First-principles data

* Al-substituted BaTiO3 perovskite (2 Al replacing Ti, 1 O vacancy, 8-f.u. cell), lowest-energy config. found, stress = 0, SG P4mm, pseudocubic a ≤ b ≤ c: PBEsol on r2SCAN+rVV10 geometries (remark: this method missed its lab check) optical relative permittivity parallel to a 5.73, relative permittivity at optical frequencies for E ∥ b 5.73, optical-frequency dielectric constant for E ∥ c 5.23
* rutile TiO2 supercell (16 formula units) with 1 Mg substituting for Ti and 2 F for O, lowest-energy config. found, stress = 0, SG C2/m, ideal rutile axes a ≤ b: DFT-LDA (remark: the same calculation in PBEsol on the r2SCAN+rVV10 structure missed its lab check) optical relative permittivity parallel to a 6.65, relative permittivity at optical frequencies for E ∥ b 6.65, optical-frequency dielectric constant for E ∥ c 8.05
* oxygen-deficient Al-doped rutile TiO2 (2 Ti-site Al and 1 O vacancy in 8 f.u.), lowest-energy configuration found, (101) film under +1% biaxial strain, space group P1, ideal rutile axes: GGA-PBEsol (remark: the same calculation in PBEsol on the r2SCAN+rVV10 structure missed its lab check) optical relative permittivity parallel to a 5.42, relative permittivity at optical frequencies for E ∥ b 5.44, optical-frequency dielectric constant for E ∥ c 6.44
* anatase TiO2 with 1 Nd for Ti and 1 interstitial H in 8 formula units, lowest arrangement found, stress-free, space group P1, the ideal anatase cell's axes a ≤ b: DFT-LDA (remark: the same calculation in PBEsol on the r2SCAN+rVV10 structure missed its lab check) optical relative permittivity parallel to a 6.32, relative permittivity at optical frequencies for E ∥ b 5.93, optical-frequency dielectric constant for E ∥ c 5.73